{"formula": "Bi2OS2", "sg": "Cmme", "case": "As substituting for S (4-fold site), 1 in 12", "xc": "rVV10", "remark": "doubtful", "net spin moment of the cell [μB]": 0.500, "largest spin moment on one atom [μB]": 0.213}
{"formula": "CsCu2Cl2I", "sg": "P21/m, no. 11", "case": "neutral native iodine interstitial (I_i), supercell size: 24 atoms", "xc": "DFT (PBEsol)", "net spin moment of the cell [μB]": 0.989, "largest spin moment on one atom [μB]": 0.210}
{"formula": "ramsdellite TiO2", "sg": "Pnma, no. 62", "case": "substitutional hydrogen on the oxygen site (H_O) (site 2 of 2), site fraction 1/16", "xc": "rMS-RPBEl", "net spin moment of the cell [μB]": 0.999, "largest spin moment on one atom [μB]": 0.392}
{"formula": "LiVSe2", "sg": "R3m", "case": "Mg substituting for V, 1 in 7", "xc": "DFT (PBEsol)", "net spin moment of the cell [μB]": 3, "largest spin moment on one atom [μB]": 0.468}
{"formula": "ordered Ga0.875Al0.125P", "sg": "Pm, no. 6", "case": "neutral phosphorus monovacancy (V_P) (site 4 of 6), supercell size: 32 atoms", "xc": "DFT (PBEsol)", "remark": "doubtful: the moment doesn't fit the electron count, so bands are partly filled on this k-mesh", "net spin moment of the cell [μB]": 0.777, "largest spin moment on one atom [μB]": 0.084}
{"formula": "ordered AlTa0.5Nb0.5O4", "sg": "Cm, no. 8", "case": "substitutional tin on the aluminum site (Sn_Al) (site 1 of 2), site fraction 1/8", "xc": "OFR2", "remark": "doubtful", "net spin moment of the cell [μB]": 0.333, "largest spin moment on one atom [μB]": 0.109}
{"formula": "Al3B4N7", "sg": "R3m", "case": "C substituting for N (site 2 of 7), 4.76% C", "xc": "DFT (PBEsol)", "remark": "doubtful", "net spin moment of the cell [μB]": 0.337, "largest spin moment on one atom [μB]": 0.077}
{"formula": "In5AlAs6", "sg": "Pm", "case": "neutral As vacancy (site 3 of 6), 24-atom cell", "xc": "hybrid DFT (HSE06)", "remark": "doubtful", "net spin moment of the cell [μB]": 0.000, "largest spin moment on one atom [μB]": 0.000}